Simulation summary

- Cr1 O3 Si1 (C2/c, #15): r²SCAN+U E$_{f}$ -2.6 eV per atom
- cubic SnUK$_{2}$O$_{6}$ (Fm$\bar{3}$m): r²SCAN E$_{f}$ -2.6 eV per atom
- triclinic Co$_{2}$Ni$_{2}$Li$_{3}$O$_{8}$ (P$\bar{1}$): r²SCAN+U E$_{f}$ -1.4 eV per atom
- orthorhombic SnSrS$_{3}$ (Cmcm): r²SCAN E$_{f}$ -1.2 eV per atom
- orthorhombic Ni$_{2}$Ti$_{4}$Zr (Cmmm): r²SCAN E$_{f}$ -0.2 eV per atom
- monoclinic Dy$_{4}$Po$_{3}$S$_{4}$ (C2/m): r²SCAN+rVV10 E$_{f}$ -1.9 eV per atom
- orthorhombic AgRhSr$_{2}$ (Amm2): r²SCAN E$_{f}$ -0.2 eV per atom
- monoclinic Ga$_{4}$Y$_{3}$Ge$_{2}$ (C2/m): r²SCAN E$_{f}$ -0.8 eV per atom
- potassium sodium scandium chloride KNa2ScCl6 (R3, #146): r²SCAN+rVV10 E$_{f}$ -2.3 eV per atom
- ThPdPH (P-6m2): r²SCAN E$_{f}$ -1.1 eV per atom
- Pd12Pt3Al (P4/mmm): r²SCAN E$_{f}$ -0.2 eV per atom
- tetragonal NbTaY$_{2}$Ge$_{2}$ (P$\bar{4}$m2): r²SCAN E$_{f}$ -0.7 eV per atom
- monoclinic PaCuCsS$_{4}$ (P2$_{1}$/m): r²SCAN+rVV10 E$_{f}$ -1.4 eV per atom
- monoclinic PtPdSe$_{4}$ (C2/m): r²SCAN+rVV10 E$_{f}$ -0.4 eV per atom
- rhombohedral MnHgBr$_{4}$ (R$\bar{3}$m): r²SCAN+U+rVV10 E$_{f}$ -0.9 eV per atom
- tetragonal Rh$_{6}$VGe (P4/mmm): r²SCAN E$_{f}$ -0.4 eV per atom